Calculated properties

We ran rev-vdW-DF2 on dissociation of adsorbed CH3CHCH2 into CH3CCH2* and H* on Al-terminated Ni2Al3(10-11) (remark: this method missed its lab check) and found that its barrier height from the adsorbed reactant to the transition state is 1.23 eV and its ETS − E(gas-phase reactant) is -0.34 eV. When an N atom (in Cl3H5HfN3Ti; bonded to 2 H and Hf; donating an H bond to N) of the adsorbed product of the step Hf-N-H* + TiCl4 → Hf-N-TiCl3* + HCl (earlier: HfCl4 binds at N-H and loses Cl as HCl, then NH3 replaces the grafted group's Cl with NH2, releasing HCl (three times)) on β-Si3N4(0001) (6.0 NH2/nm², 6.0 NH/nm²) (adsorbed at a surface density of 0.67 × 10¹⁴ per cm²) is calculated with r²SCAN+rVV10 (remark: the product may have lower forms), the N-H bond length (min) is 1.01 angstrom, the longest N–H bond length is 1.02 angstrom, the bond distance R(N–Hf) is 2.02 angstrom, the H···acceptor distance of the hydrogen bond donated to N is 2.17 angstrom and the height relative to the topmost heavy atom of the surface before adsorption is 1.4 angstrom. We ran HSE06 on r²SCAN geometries on an O atom (bonded to 3 Ga; 3.16 Å from the defect) at an O vacancy (charge 0; the missing O was bonded to 3 Ga; nearest metals Ga at 1.5 Å, Ga at 1.6 Å, Ga at 2.3 Å, In at 3.5 Å and Ga at 3.7 Å) in amorphous indium gallium oxide with an atomic In:Ga ratio of 1:5 (remark: such values missed their lab check; a learned potential made the glass) and found that its ¹⁷O quadrupolar coupling constant C_Q is 4.70 MHz. When the gas-phase ligand exchange Sn(CH3)4 + Si(CH3)3(N(CH3)2) → Sn(N(CH3)2)(CH3)3 + Si(CH3)4 is calculated with transition-state theory with Eckart tunneling on ωB97M-V//ωB97X-D3(BJ) (remark: not checked against measurements), the log10 k_HPL at 100 °C (k in cm³/molecule/s) is -46.5, the log10 k_HPL at 200 °C (k in cm³/molecule/s) is -40.4, the log10 k_HPL at 300 °C (k in cm³/molecule/s) is -36.3 and the log10 k_HPL at 400 °C (k in cm³/molecule/s) is -33.4.